MACE-MPA-0 (machine-learned potential) predicts that 2H-YCuO2 has an average volume per atom of 15.9 Å^3/atom.